According to SevenNet-0 (machine-learned potential), tetragonal sodium tetrathiotantalate in I-42m, #121 has a stiffness matrix element C44 of 6.63 GPa, a Poisson's ratio (Hill) of 0.389, a polycrystalline longitudinal elastic wave velocity v_l of 3.277 km s⁻¹, a polycrystalline shear wave velocity of 1.395 km s⁻¹ and a Debye temperature from elastic wave velocities of 153.1 K. According to HSE06, a neutral Al-site vacancy (site 8 of 9) in trigonal Pt4Cu2Al9 in P3m1, #156 (45-atom cell) has a density of electronic states g(E) within roughly 0.4 eV on either side of the Fermi level of 0.181 states/eV per atom. At the MACE-MPA-0 (machine-learned potential) level, In2SbP in P-4m2 shows a Voigt–Reuss–Hill shear modulus of 19.05 GPa, a Hill Young's modulus E_H of 50.61 GPa, a mixing energy relative to InP and InSb in the F-43m structure of 35.40 meV/atom, a Poisson's ratio (Hill) of 0.328, a polycrystalline longitudinal elastic wave velocity v_l of 3.828 km s⁻¹ and a polycrystalline shear wave velocity of 1.935 km s⁻¹. At the r2SCAN level, monoclinic HfZr2N3 in P2_1/m, #11 shows a B_0 of 267 GPa. According to optB88-vdW, Nb5Si3 in P63/mcm has a density of electronic states g(E) within roughly 0.4 eV on either side of the Fermi level of 0.723 states/eV per atom. According to OFR2, neutral interstitial B in cubic CaLaAuGe in F-43m, #216 (32-atom cell) has a density of electronic states g(E) within roughly 0.4 eV on either side of the Fermi level of 0.381 states/eV per atom. At the HISS level, the hexagonal KPbP (11-20) surface in P6_3mc, #186 (4.1 Å film) shows a conduction band minimum below the vacuum level of 1.92 eV. According to MACE-MPA-0 (machine-learned potential), the monoclinic MgZn2Se2Te (010) surface in Cm, #8 (8.3 Å film) has a surface energy σ of 0.29 J/m2.